Q: What does r2SCAN meta-GGA give for Si substituting for Co at the Σ5 (310)[001] symmetric tilt grain boundary in fluorite CoSi2 (substituting for Co 1.3 Å from the boundary plane, one antisite atom per 0.89 nm²) (remark: not checked against measurements)?
A: The bulk-to-segregation-site energy difference for the solute, substitutional in bulk CoSi₂ as reference (negative = exothermic segregation) is -0.03 eV.

Q: What does r2SCAN meta-GGA give for interstitial O at the Si-terminated CoSi₂(111)–N-terminated WC-type TaN(0001) coincidence boundary (interfacial solute density of one atom per 0.86 nm², 7:12 surface cells in coincidence at 10.9°, TaN side strained by -2.2% and -2.2%) (remark: this method missed its lab check; an idealized interface, with no sites tried inside the TaN; a lower structure may exist; the clean interface may be only metastable; the fracture surfaces are metastable; a lower, rearranged form isn't counted; the conductor would break within itself first)?
A: The change in ideal work of separation per segregant atom, Rice-Wang thermodynamic model, segregant on the TaN fracture surface (negative if embrittling) is -0.77 eV and the change in work of separation per unit area, solute on the TaN fracture surface is -0.14 J/m².

Task: estimate the r²SCAN-D4//ωB97X-D3(BJ) result for the gas-phase dissociation Si(NH2)(OMe)3 → Si(NH2)(OMe)2 + OCH3 (remark: not checked against measurements).
Answer: energy required to break the bond at T = 0 K 4.92 eV

Task: estimate the ωB97X-D3(BJ) result for the gas-phase protolysis Cu(iPr-amd) + N2H4 → Cu(NH2NH) + HiPr-amd (HiPr-amd: N,N'-diisopropylacetamidine, iPr-amd: N,N'-diisopropylacetamidinate).
Answer: Δ‡S at 298 K and 1 bar (singlet PES, referenced to separated reactants) -180.2 J/(mol K) and ZPE contribution to ΔH‡ relative to the separated reactants on the singlet surface -3.7 kJ/mol

Task: estimate the RPBE//rev-vdW-DF2 result for CH₃CH on Mo(111) (remark: the same calculation in rev-vdW-DF2 missed its lab check).
Answer: formation energy w.r.t. CH₄(g) + H₂(g) 1.85 eV

Q: What does r²SCAN+rVV10 give for HfO₂ (Pca2₁) doped with Si at 6.25% of the cation sublattice (biaxially strained (-1%) (111) film, one Hf₃₀Si₂O₆₄ special quasi-random supercell, monodomain state, direction 1 the long axis and direction 3 the polar axis, with P measured from fluorite)?
A: The clamped-ion piezoelectric coefficient e33 is 0.52 C m⁻², the e33, ionic part is -2.20 C m⁻² and the C33 (clamped-ion) is 485 GPa.

Task: estimate the r²SCAN+rVV10 result for O₂ on an a-SiO₂ surface with an OH density of 4.1 nm⁻² (adsorbed as the whole molecule, 0.69 per square nanometre) (remark: this method missed its lab check; one small patch, and a learned potential made the glass; the surface is metastable, as it has a lower form).
Answer: adsorption energy (negative if bound) -0.22 eV

Q: What does r2SCAN meta-GGA give for a Ga atom (neighbours O at 1.80, 1.86 and 1.88 Å; H at 1.61 Å; nearest metal In at 3.02 Å; 1.61 Å from the defect) at an O vacancy holding one H (charge 0; as H on metal; the missing O was bonded to 1 In and 2 Ga; nearest metals Ga at 1.9 Å, In at 2.6 Å, Ga at 2.7 Å, In at 3.0 Å and In at 3.6 Å) in non-crystalline In–Ga–Zn oxide with [In]:[Ga]:[Zn] = 1:2:1 (remark: not checked against measurements; a learned potential made the glass; this method's Ga and In couplings were 30 to 70% too small in two measured radicals; the isotropic part lacks core polarization; this form is never the stable one in HSE06)?
A: The isotropic hyperfine parameter for ⁶⁹Ga is 239 MHz, the principal value of A(⁶⁹Ga) with the smallest magnitude is 229 MHz, the intermediate-magnitude principal value of the ⁶⁹Ga hyperfine tensor is 230 MHz and the ⁶⁹Ga hyperfine coupling Azz (largest-magnitude principal value) is 259 MHz.

Q: What does LAK on r²SCAN geometries give for an In atom (neighbours O at 2.06, 2.09, 2.10, 2.10 and 2.32 Å; nearest metal Zn at 2.85 Å; 2.62 Å from the defect) at interstitial H (charge 0; as H on metal; nearest metals Zn at 2.2 Å, In at 2.5 Å, In at 2.6 Å, In at 2.9 Å and Zn at 3.0 Å) in indium zinc oxide (amorphous, 1 In per 2 Zn) (remark: a learned potential made the glass; the structure isn't a minimum in HSE06; the isotropic part lacks core polarization; this form is never the stable one in HSE06)?
A: The isotropic part of the ¹¹⁵In hyperfine tensor is -74.5 MHz, the weakest principal hyperfine coupling to the indium-115 nucleus is -73.1 MHz, the A_mid(¹¹⁵In) (hyperfine principal value of intermediate magnitude) is -74.5 MHz and the principal value of A(¹¹⁵In) with the largest magnitude is -76.0 MHz.

Q: What does ωB97M-V/C-PCM//B3LYP-D4 give for Ge–Te oxidation by Br₂(aq) in GeTe modeled as the GeH₂(OH)-TeGeH₃ cluster (reactants plus 3 explicit H2O, etchant conc. 1 M, multistep oxidative route) (remark: this method missed its lab check; the vibrations don't confirm a saddle)?
A: The Gibbs energy of the second transition state relative to the separated reactants (Ge-O forms, Ge-Te breaks and Br-Br breaks, 25 °C) is -20.7 kJ/mol.

Task: estimate the ωB97M-V/C-PCM//B3LYP-D4 result for the aqueous cleavage of the Si-O bond of Si(OSiH3)(OH)F-OSiH3 (a cluster model of SiO2) by F⁻ (3 further explicit waters, etchant at 1 mol/L, associative path) (remark: this method missed its lab check).
Answer: ΔGRC relative to isolated reactants (T = 25 °C) 16.5 kJ/mol, ΔG‡(TS1) vs. separated reactants (Si–F formation, 25 °C) 24.7 kJ/mol, Gibbs free energy of the intermediate (adduct) relative to the separated reactants at 25 °C -4.4 kJ/mol, ΔG‡(TS2) with respect to the separated reactants for Si–O bond scission at 25 °C 61.9 kJ/mol and free energy of the product complex with respect to the isolated reactants at 25 °C 12.1 kJ/mol

Q: What does PBEsol on rescaled r²SCAN geometries (VASP) give for Zr on Au's site at the intrinsic stacking fault on (111) in Au (Fm-3m) (relative to its site in the bulk) (remark: not checked against measurements)?
A: The relative energy of the site with local hexagonal stacking at a distance of 1.2 Å from the middle of the fault is 0.030 eV and the E_seg (cubic stacking, 3.6 Å from the fault midplane) is -0.001 eV.

Q: What does LAK ΔSCF on r²SCAN geometries give for the nearest metal to an H on metal at an O vacancy holding one H (charge -1; with two electrons trapped on metals) in non-crystalline In–Ga–Zn oxide with [In]:[Ga]:[Zn] = 1:3:6 (remark: not checked against measurements; a learned potential made the glass; without the cell's charged background, about 0.2 eV higher per unit of positive charge; some sites may ionize in a larger cell; some sites include a lasting rearrangement of the glass; most sites are probably less stable than at charge +1)?
A: The Zn 2p binding energy minus its mean value in the defect-free film (averaged over 4 Zn sites) is -0.14 eV, the lowest shift in Zn 2p core-electron binding energy (ΔCEBE) among 4 zinc sites, measured from the zinc mean in the defect-free film is -0.38 eV and the shift in Zn 2p core-electron binding energy (ΔCEBE) from the Zn average of the film without defects, maximum of 4 zinc sites is -0.03 eV.

Task: estimate the r2SCAN meta-GGA result for O-site C in bixbyite indium oxide (charge +2, C1 symmetry, local vibrational mode: the 2nd highest of 3, mainly a stretch of O-C) (remark: its lab check passed, but had no case like this).
Answer: harmonic isotope shift ν(¹³C) − ν(¹²C) for substitution of the defect C atom -30.2 cm-1 and Δω_harm (¹⁶O → ¹⁸O at an O site 1.30 Å from the defect C) -26.4 cm-1

Task: estimate the PBE0-D3(BJ)//ωB97X-D3(BJ) result for the gas-phase dissociation AlCl(PH3) → AlCl + PH3 (remark: not checked against measurements).
Answer: energy required to break the bond at T = 0 K 0.17 eV

Task: estimate the rev-vdW-DF2//r²SCAN+rVV10 result for the reaction CH3* → CH2* + H* (decomposition of an adsorbed fragment; the group's H moves to a surface C atom that is two bonds from its site) at two neighbouring top atoms (C-CH3 and bare C) on otherwise H-covered diamond(111) (0.88 nm² cell) (remark: r2SCAN+rVV10 missed its lab check on barriers).
Answer: reaction barrier 1.09 eV and barrier ΔE‡ to the back reaction 1.02 eV